Formula  Symmetry  System  Theory  Electronic density of states near the Fermi level (within about 0.2 eV) [states/eV per atom]  E<sub>strained</sub> − E<sub>unstrained</sub> [meV atom⁻¹]  Shearing stress (τ) [GPa]
AuAgIr<sub>2</sub>Lu<sub>4</sub>C<sub>2</sub>  I4/mmm, tetragonal  [100]–[001] shear strain: +3.38%  HISS  0.201  3.468  1.807